## Pb₂Cd₂Sn₄Te₃S₅ (space group No. 8)
r2SCAN meta-GGA results
remark: doubtful: it includes the strain energy of another functional's geometry
alloy formation enthalpy from the Imma parent compounds PbCdSn₂Te₄ and PbCdSn₂S₄: 12.98 meV atom⁻¹

## AlSnS₂ (space group No. 166)
vdW-DF-C09 results
density of electronic states g(E) within roughly 0.4 eV on either side of the Fermi level: 0.227 states/eV per atom

## Ta₄W₄Mo₃ (110) surface (space group No. 12), 8.9 Å slab
MACE-MPA-0 (machine-learned potential) results
E_surf: 3.21 J/m²

## Ag6ZnSn2 (space group Immm), neutral Ag vacancy (10-fold site), 27-atom cell, from the pure elements
r2SCAN meta-GGA results
defect formation enthalpy ΔH_f: 0.63 eV

## NbFeP (space group No. 62)
OFR2 results
remark: doubtful: it includes the strain energy of another functional's geometry
formation energy per atom: -0.88 eV/atom

## CoCl₃ (space group No. 12), isolated sheet, 3L
HSE06 hybrid DFT results
calculated minimum direct energy gap: 3.420 eV

## Li₂TlAsSe₂S₂ (space group No. 42)
DFT (PBEsol) results
longitudinal wave velocity of the polycrystalline aggregate: 3.074 km s⁻¹
transverse acoustic velocity v_T in polycrystalline form: 1.645 km s⁻¹
Debye temperature from elastic constants: 193.0 K

## Sc3BiTe2 (space group Immm)
optB86b-vdW results
calculated VBM–CBM gap: 0.00 eV

## Ba₃Al₂Sn₂, thin (100)-oriented layer, ~11 Å thick
DFT (PBEsol) results
electron work function: 3.17 eV

## Cs₂HgF₄ (001) surface (space group No. 139), 14.2 Å slab
N12-SX results
IP: 5.77 eV

## Ag₅Cu₄ (space group No. 139)
r2SCAN+SOC results
density of electronic states g(E) within roughly 0.2 eV on either side of the Fermi level: 0.295 states/eV per atom

## ScAsO₃ (space group No. 160)
rSCAN results
hole effective mass (harmonic mean over directions): 1.848 mₑ

## La₂PdSi₃ (space group No. 191), V_Pd (q = 0) center, vs. pure elements, 24 atoms/cell
r2SCAN meta-GGA results
defect formation enthalpy ΔH_f: 2.37 eV

## K₃ZrTa₂O₉ (space group No. 164), V_O (q = 0) center (next to 2 Ta), vs. pure elements, 30 atoms/cell
mBEEF results
remark: doubtful: it includes the strain energy of another functional's geometry
defect formation enthalpy ΔH_f: -0.09 eV

## Ca₂SnTe₃ (11-20) surface (space group No. 164), 4.5 Å slab
DFT-LDA results
IP: 5.15 eV

## MgZnHfO₄ (space group No. 8)
DFT (PBEsol) results
hole effective mass (harmonic mean over directions): 1.098 mₑ
alloy formation enthalpy from the C2/m parent compounds Zn₂HfO₄ and Mg₂HfO₄: 3.559 meV atom⁻¹